Calculated properties

According to HISS, interstitial H near the Si$_3$N$_4$/Al$_{0.25}$Ga$_{0.75}$N interfaces on both polar faces (in amorphous Si$_3$N$_4$, 0.1 Å from interface 2 with N-face Al$_{0.25}$Ga$_{0.75}$N(000$\bar{1}$), bonded to 1 N in charge state +1 and to 1 Si in charge state -1) (remark: one site in one model; shallow levels aren't counted) has a stable defect charge at E$_F$ − E$_V$ = 0, with E$_V$ that of Al$_{0.25}$Ga$_{0.75}$N of 1 e and a stable charge q at the Al$_{0.25}$Ga$_{0.75}$N conduction-band edge Fermi level position of -1 e.